{"formula": "Ru₅CrSi₄", "sg": "#123", "case": "neutral vacant Ru site (site 3 of 3), 40-atom supercell", "xc": "r²SCAN+rVV10", "remark": "not the ground state", "electronic DOS in a window of about ±0.4 eV centered on the Fermi energy [states/eV per atom]": 0.391, "spin polarization near the Fermi level [%]": 46.13, "total magnetization of the cell [μ_B]": 10.51, "highest spin magnetic moment among all atomic sites [μ_B]": 2.741}